DFT results

r2SCAN run on trigonal SrCu2GeS4 (space group P3_121) (remark: no self-trapped carrier was found) finished: hole self-trapping energy = 0.00 eV
r2SCAN run on cubic BaZrO3 (space group Pm-3m) finished: hole self-trapping energy = 0.35 eV, depth of the self-trapped hole's level = 1.34 eV, depth of the level of a hole self-trapped on O = 1.34 eV
r2SCAN run on orthorhombic InAlN2 (space group Pmc2_1) (remark: no self-trapped carrier was found) finished: hole self-trapping energy = 0.00 eV
r2SCAN+rVV10 run on gamma-CuBr (space group F-43m) (remark: no self-trapped carrier was found) finished: hole self-trapping energy = 0.00 eV
r2SCAN run on Mg2C (space group Fm-3m) (remark: no self-trapped carrier was found) finished: hole self-trapping energy = 0.00 eV
r2SCAN run on orthorhombic LiBaN (space group Pnma) (remark: no self-trapped carrier was found) finished: hole self-trapping energy = 0.00 eV
r2SCAN+rVV10 run on orthorhombic La(CN2)F (space group Cmcm) (remark: no self-trapped carrier was found) finished: hole self-trapping energy = 0.00 eV
r2SCAN run on hexagonal Ba3SrNb2O9 (space group P6_3/m) finished: hole self-trapping energy = 0.89 eV, depth of the self-trapped hole's level = 2.38 eV
r2SCAN+rVV10 run on C6H6ON2S2 (space group P21/c) finished: hole self-trapping energy = 0.324 eV, depth of the self-trapped hole's level = 1.15 eV
r2SCAN run on rhombohedral ZnAlPS (space group R3m) (remark: no self-trapped carrier was found) finished: hole self-trapping energy = 0.00 eV
r2SCAN run on orthorhombic BeGeN2 (space group Pna2_1) (remark: no self-trapped carrier was found) finished: hole self-trapping energy = 0.00 eV
r2SCAN+rVV10 run on tetragonal In2GeS (space group I-42d) (remark: no self-trapped carrier was found) finished: hole self-trapping energy = 0.00 eV
r2SCAN run on hexagonal barium gallate (space group P6_3) finished: hole self-trapping energy = 0.803 eV, depth of the self-trapped hole's level = 2.09 eV
r2SCAN run on trigonal silver aluminum disulfide (space group P3m1) (remark: no self-trapped carrier was found) finished: hole self-trapping energy = 0.00 eV
r2SCAN run on RbErTe4 (space group P4/nbm) (remark: no self-trapped carrier was found) finished: hole self-trapping energy = 0.00 eV
r2SCAN run on rhombohedral BiAl(BO3)2 (space group R-3) finished: hole self-trapping energy = 0.45 eV, depth of the self-trapped hole's level = 1.31 eV